{"compound": "V4In2CN", "space_group": "P-3m1", "system": "P substituting for C, 1 in 4", "method": "r²SCAN", "mean density of states in a window of roughly ±0.4 eV centred on EF [states/eV per atom]": 0.739}
{"compound": "ordered Ta₀.₅Nb₀.₅Pt₂", "space_group": "Cmmm", "method": "r2SCAN-L", "mean density of states in a window of roughly ±0.4 eV centred on EF [states/eV per atom]": 0.427}
{"compound": "SrAuZn₁₁", "space_group": "P1̄", "system": "neutral Zn-site vacancy (V_Zn) (next to 1 Au, 1 Sr and 12 Zn), supercell of 26 atoms", "method": "r²SCAN", "mean density of states in a window of roughly ±0.4 eV centred on EF [states/eV per atom]": 0.317}
{"compound": "Ti3TaAl2N2", "space_group": "P3m1", "method": "PBEsol", "mean density of states in a window of roughly ±0.4 eV centred on EF [states/eV per atom]": 0.420}